[hybrid DFT (HSE06)] B2O6PbSi in R-3: stiffness matrix element C13 = 93.21 GPa, stiffness matrix element C33 = 147.2 GPa, stiffness matrix element C44 = 41.99 GPa, Poisson's ratio from the Hill-averaged bulk and shear moduli = 0.295, longitudinal acoustic velocity (polycrystalline average) = 6.466 km s⁻¹, v_t (polycrystal) = 3.487 km s⁻¹
[PBEsol+D3(BJ)] BaMgOS in P6_3mc: stiffness matrix element C13 = 48.34 GPa, stiffness matrix element C33 = 78.41 GPa, stiffness matrix element C44 = 34.67 GPa, Poisson's ratio from the Hill-averaged bulk and shear moduli = 0.319, longitudinal acoustic velocity (polycrystalline average) = 4.941 km s⁻¹, v_t (polycrystal) = 2.549 km s⁻¹
[DFT (PBEsol)] AgAl3As2Se2 in P-4m2: stiffness matrix element C13 = 54.13 GPa, stiffness matrix element C33 = 93.01 GPa, stiffness matrix element C44 = 29.34 GPa, Poisson's ratio from the Hill-averaged bulk and shear moduli = 0.329, longitudinal acoustic velocity (polycrystalline average) = 4.800 km s⁻¹, v_t (polycrystal) = 2.425 km s⁻¹
[GAM] Ba2Sr2P2O in I4/mmm: stiffness matrix element C13 = 21.37 GPa, stiffness matrix element C33 = 80.63 GPa, stiffness matrix element C44 = 22.28 GPa, Poisson's ratio from the Hill-averaged bulk and shear moduli = 0.234, longitudinal acoustic velocity (polycrystalline average) = 4.374 km s⁻¹, v_t (polycrystal) = 2.579 km s⁻¹
[DFT-LDA] BrCl2Rb in R-3m: stiffness matrix element C13 = 7.81 GPa, stiffness matrix element C33 = 52.70 GPa, stiffness matrix element C44 = 7.88 GPa, Poisson's ratio from the Hill-averaged bulk and shear moduli = 0.305, longitudinal acoustic velocity (polycrystalline average) = 2.985 km s⁻¹, v_t (polycrystal) = 1.581 km s⁻¹
[DFT (PBEsol)] BaCuNi in P-6m2: stiffness matrix element C13 = 33.46 GPa, stiffness matrix element C33 = 76.82 GPa, stiffness matrix element C44 = 24.04 GPa, direction-averaged Drude plasma frequency = 3.629 eV, in-plane Drude plasma frequency = 3.991 eV, bare c-axis plasma frequency ω_p,c = 2.767 eV